Calculated properties

formula & symmetry & functional & remark & electron effective mass [m_0] \\
\hline
orthorhombic Al3BP2As2 & Pmm2, No. 25 & LDA & - & 0.36 \\
monoclinic CaSrBa2Se4 & P2/m, No. 10 & GGA-PBEsol & doubtful & 0.40 \\
monoclinic CaSrRa2Br8 & C2/m, No. 12 & SG4 & - & 0.31 \\
tetragonal RbHI2 & I4/mcm, No. 140 & EV93 & - & 0.81 \\
rhombohedral BaAs2B2O7 & R32, No. 155 & AM05 & - & 0.90 \\
trigonal RuInAgH6 & P312, No. 149 & r²SCAN & - & 0.57 \\
CuGaC4P2N2 & Cmm2 & r²SCAN & doubtful & 1.62 \\
cubic CsTaF6 (cesium hexafluorotantalate(V)) & Fm-3m, No. 225 & r²SCAN & doubtful & 8.25 \\
AlGaSnI6 & R3 & r²SCAN+D3(BJ) & - & 1.04 \\
monoclinic MoCaPb2O6 & C2/m, No. 12 & optB86b-vdW & - & 0.79 \\
RbCs2TeF & P4/mmm & HLE17 & - & 0.37 \\
trigonal Zn3Hg2MgS6 & P3m1, No. 156 & r²SCAN & - & 0.16 \\
Cs2CoS2F & P-3m1 & r²SCAN+rVV10 & - & 1.00 \\
orthorhombic Al5Ga2P7 & Imm2, No. 44 & r²SCAN & doubtful & 0.33 \\
Sn2GeSiO8 & Cmmm & r²SCAN & - & 0.26 \\
monoclinic Au2Cs6I3Br & C2, No. 5 & GGA-PBEsol & - & 0.62 \\